We ran SevenNet-l3i5 (machine-learned potential) on the lead strontium titanium oxide PbSrTi₂O₆ (P4mm, tetragonal) and found that its mean atomic volume is 12.6 A^3/atom.